Simulation summary

[r2SCAN meta-GGA] Mn₂Co (I4₁/amd, No. 141) (remark: not the ground state; doubtful: it relaxed to a cell whose proportions differ from the given one's by over 8%): C44 = 87.96 GPa, highest spin moment of any atom = 3.841 μ_B
[EAM (force field)] Fe₄PtNi₃ (R3m, No. 160): C44 = 41.83 GPa, Poisson's ratio (Voigt–Reuss–Hill average) = 0.359, longitudinal sound velocity v_l (polycrystalline) = 4.437 km/s, polycrystalline shear wave velocity = 2.081 km/s, Debye temperature Θ_D from the average sound velocity = 307.1 K
[MEAM (force field)] MnFe2Co2 (P3m1): C44 = 48.66 GPa, Poisson's ratio (Voigt–Reuss–Hill average) = 0.356
[MACE-MPA-0 (machine-learned potential)] Ti4Pt3NiGe4 (P-4m2): C44 = 67.46 GPa, Poisson's ratio (Voigt–Reuss–Hill average) = 0.344
[SevenNet-l3i5 (machine-learned potential)] Ru₃Ir₂Co (P-3m1, No. 164): C44 = 72.81 GPa, Poisson's ratio (Voigt–Reuss–Hill average) = 0.328
[PET-OMat-S (machine-learned potential)] MgBePbGeP₄ (I-4, No. 82): C44 = 47.37 GPa, Γ-point frequency of the computational cell's topmost phonon branch = 539.9 cm-1, ΔH_mix relative to MgBePb₂P₄ (I-4) and MgBeGe₂P₄ (I-4) = -14.85 meV atom⁻¹, Poisson's ratio (Voigt–Reuss–Hill average) = 0.264, longitudinal sound velocity v_l (polycrystalline) = 5.171 km/s, polycrystalline shear wave velocity = 2.929 km/s
[HSE06+D3] SbTeBr (P3m1, No. 156): C44 = 7.18 GPa, Poisson's ratio (Voigt–Reuss–Hill average) = 0.244
[MACE-MPA-0 (machine-learned potential)] MnIr₂Co (I-4m2, No. 119): C44 = 172.7 GPa, Poisson's ratio (Voigt–Reuss–Hill average) = 0.259, longitudinal sound velocity v_l (polycrystalline) = 5.321 km/s, polycrystalline shear wave velocity = 3.035 km/s, Debye temperature Θ_D from the average sound velocity = 425.9 K
[PET-OMAD-S (machine-learned potential)] NbTi₂SiC₄ (P3m1, No. 156): C44 = 54.25 GPa, Poisson's ratio (Voigt–Reuss–Hill average) = 0.331, longitudinal sound velocity v_l (polycrystalline) = 7.785 km/s, polycrystalline shear wave velocity = 3.912 km/s, Debye temperature Θ_D from the average sound velocity = 562.4 K
[PET-MAD-S 1.6 (machine-learned potential)] LiAgMoO4 (I-4): C44 = 11.34 GPa, Poisson's ratio (Voigt–Reuss–Hill average) = 0.387, longitudinal sound velocity v_l (polycrystalline) = 3.712 km/s, polycrystalline shear wave velocity = 1.593 km/s, Debye temperature Θ_D from the average sound velocity = 213.2 K
[SevenNet-0 (machine-learned potential)] MgTlO6I (P312): C44 = 36.10 GPa, Poisson's ratio (Voigt–Reuss–Hill average) = 0.311, longitudinal sound velocity v_l (polycrystalline) = 4.814 km/s, polycrystalline shear wave velocity = 2.523 km/s, Debye temperature Θ_D from the average sound velocity = 360.6 K
[MACE-MPA-0 (machine-learned potential)] Nb₅Mn (P4/mmm, No. 123): C44 = 15.79 GPa, Poisson's ratio (Voigt–Reuss–Hill average) = 0.421, longitudinal sound velocity v_l (polycrystalline) = 5.113 km/s, polycrystalline shear wave velocity = 1.886 km/s, Debye temperature Θ_D from the average sound velocity = 248.0 K